Calculations on a (100) film of Au5Cu (about 10 Å thick, with Zn for the outermost Au) with WC yield an electron work function of 3.32 eV.
Calculations on substitutional Te on the P site (TeP) (3-fold site) in trigonal Zn₂Ag₂Sr₃P₄ [P-3m1, #164] (1 in 12) with HSE06 hybrid DFT yield a density of electronic states g(E) within roughly 0.4 eV on either side of the Fermi level of 0.206 states/eV per atom.
With r2SCAN meta-GGA, we obtain for a neutral La-on-Al antisite (4-fold site) in LaGaAl3 [I4mm] (45-atom cell, from the pure elements) an E_f of 1.69 eV.
With r2SCAN+rVV10, we obtain for substitutional K on the Ba site (KBa) in cubic CuBaAs [P2₁3, #198] (1 in 16) a computed largest gap near E_F of 0.942 eV and a computed HOMO-LUMO gap of 0.000 eV.
Calculations on substitutional Ba on the La site (BaLa) in rhombohedral PdPt₆La₂B [R-3m, #166] (1 in 8) with GGA-PBEsol yield a density of electronic states g(E) within roughly 0.4 eV on either side of the Fermi level of 0.519 states/eV per atom.
Calculations on monoclinic Ti₃SrO₇ [P2₁/m, #11] with GGA-PBEsol yield a formation enthalpy of -3.21 eV per atom.
With HSE06 hybrid DFT, we obtain for a neutral In vacancy (VIn) in cubic InPt₄Ba [F-43m, #216] (24-atom cell, from the pure elements) (remark: doubtful: it includes the strain energy of another functional's geometry) an E_f of 0.95 eV.
Calculations on the (11-20) facet of rhombohedral ordered In₀.₅Al₀.₅Te [R3m, #160] (8.1 Å film) with HSE06 hybrid DFT (remark: doubtful: this k-mesh is coarse for a metal) yield an electron affinity (EA) of 4.52 eV.
Calculations on neutral O in an interstitial position (Oᵢ) in hexagonal Mg₁₄SiSb [P-6m2, #187] (32-atom cell, from the pure elements) with r2SCAN meta-GGA yield an E_f of -4.83 eV.
With HSE06 hybrid DFT, we obtain for tetragonal Al₂NiB₂ [P4/mbm, #127] a computed electronic band gap of 0.00 eV.
Calculations on substitutional Pd on the Hf site (PdHf) in rock-salt hafnium carbide (6.25% Pd) with r2SCAN meta-GGA yield an a of 4.630 Å, an average nearest-neighbor distance at the 6-coordinate dopant site of 2.337 Å and a relative change in mean atomic volume of -0.673 %.
With HSE06 hybrid DFT, we obtain for neutral antisite Zn on the Cd sublattice (ZnCd) (next to 3 S and 1 Se) in orthorhombic ZnCd₅S₄Se₂ [Pmm2, #25] (24-atom cell) a computed largest gap near E_F of 1.905 eV and a computed HOMO-LUMO gap of 1.905 eV.